| Crystal | System | Theory | Remark | Si 2p3/2 binding energy (referenced to the vacuum level of the adsorbate-free surface, calibrated to one measured line) [eV] | Si 2p3/2 binding energy shift relative to the substrate peak [eV] |
|---|---|---|---|---|---|
| Si(100)-(2×1), with one Br on each dimer atom | surface Si atom (bonded to 3 Si, and to O of the adsorbate; 2.1 Å below the adsorbate-free surface's top heavy atom) beside reacted MoO2Cl2 (turned into BrCl2MoO2 (with Br from the slab, on Si)), coverage 0.85 per nm² | HSE06 ΔSCF on r²SCAN+rVV10 geometries | its lab check passed, but had no case like this; other products may be lower | 105.63 | 0.81 |